Calculated properties

- GaN (gallium nitride), complex of phosphorus substituting for nitrogen and a native nitrogen interstitial, charge -1, C1 symmetry, local vibrational mode: the 3rd highest of 3 found about its light atoms, shared by the defect's P and N, in a phonon gap: DFT-r2SCAN share of the mode's kinetic energy (on a Ga 2.04 Å from the defect's N) 0.03, angle of the motion from the c axis (for the defect's P) 48 degrees
- 4H-SiC [P6₃mc, no. 186], complex of arsenic substituting for silicon and phosphorus substituting for silicon, 4H polytype, charge 0, Cs symmetry, local vibrational mode: the highest of 2, mainly a stretch of C-P: DFT-r2SCAN (remark: the structure may be metastable in r2SCAN) share of the mode's kinetic energy (on a C 1.68 Å from the defect's P) 0.79, share of the mode's kinetic energy (on the defect's P) 0.14